Simulation summary

Compound	System	Functional	Remark	Result
monoclinic HfO₂	Mo_Hf, charge 0, spin 1, about C1 symmetry, nucleus: Hf with 7 O at 2.04 to 2.24 Å, 3.41 Å from the atom with the most spin	HSE06 hybrid DFT	-	spin density integrated over the atom's Voronoi cell 0.001 electrons; atomic d spin population ρd (PAW sphere) 0.001 electrons
amorphous Al2O3 with 7.2 OH per nm²	reaction O-H* + Ru(EtCp)2 → O-Ru(EtCp)* + EtCpH (Ru(EtCp)2 = bis(ethylcyclopentadienyl)ruthenium) at a full inhibitor layer of acetylacetone (enol) (bound by Hacac + OH* → C5H7O2* + H2O; 3.6 per nm²), less one molecule per cell,, 1.11 nm² cell	HSE06-D3(BJ)//r2SCAN+rVV10	not checked against measurements; one patch of a glass that a learned potential made; the separated products may be too high; the slab has a lower form	ΔE_rxn (separated reactants → separated products) 2.79 eV